Calculated properties

Co_i in amorphous Y$_2$Si$_2$O$_7$, charge state 0, averaged over cells / HSE06 on r²SCAN geometries (remark: not checked against measurements; a learned potential made the glass) / ΔE‡ for 10 Å migration from the lowest-energy site: 1.58 eV
In_i in amorphous La$_2$O$_3$, charge state +1, averaged over cells / r2SCAN meta-GGA (remark: not checked against measurements; a learned potential made the glass; a lower path may be missing; the glass settles at the lowest site, which raises the barrier) / ΔE‡ for 10 Å migration from the lowest-energy site: 3.43 eV
an extra La atom in amorphous GeO2, charge +1, mean over cells / r2SCAN meta-GGA (remark: not checked against measurements; a learned potential made the glass; a lower path may be missing; charge or spin leaves the guest in some cells) / ΔE‡ for 10 Å migration from the lowest-energy site: 3.17 eV
an extra Rh atom in amorphous GeO2, charge +1, mean over cells / HSE06 on r²SCAN geometries (remark: not checked against measurements; a learned potential made the glass) / ΔE‡ for 10 Å migration from the lowest-energy site: 1.24 eV
an extra Sr atom in hydrogenated amorphous silicon, with 10% H, charge +2, mean over cells / r2SCAN meta-GGA (remark: not checked against measurements; a learned potential made the glass; a lower path may be missing; a saddle is unconfirmed) / ΔE‡ for 10 Å migration from the lowest-energy site: 3.26 eV
Ti_i in amorphous Si$_3$N$_4$, charge state 0, averaged over cells / PBEsol on r²SCAN geometries (remark: not checked against measurements; a learned potential made the glass; the guest binds to a flaw of the glass in some cells; a lower path may be missing; charge or spin leaves the guest in some cells) / ΔE‡ for 10 Å migration from the lowest-energy site: 3.73 eV
Ca_i in amorphous In$_2$O$_3$, charge state +2, averaged over cells / r²SCAN+rVV10 on r²SCAN geometries (remark: not checked against measurements; a learned potential made the glass) / ΔE‡ for 10 Å migration from the lowest-energy site: 2.75 eV
Co_i in amorphous As$_2$Se$_3$, charge state +1, averaged over cells / r²SCAN+rVV10 on r²SCAN geometries (remark: the same calculation in r2SCAN missed its lab check; a learned potential made the glass; the guest binds to a flaw of the glass in some cells; a lower path may be missing) / ΔE‡ for 10 Å migration from the lowest-energy site: 1.20 eV